Simulation summary

Q: What does HSE06 give for a Si vacancy with N in place of C beside it near the interface of nitrided SiO2 on the polar faces of 4H-SiC (3.2 Å into the 4H-SiC from interface 1, the Si face, (0001), of 4H-SiC against nitrided SiO2) (remark: one site in one model)?
A: The net spin magnetic moment in charge state -1 is 2 μ_B and the maximum Hirshfeld spin moment on a single atom (C), charge state -1 is 0.55 μ_B.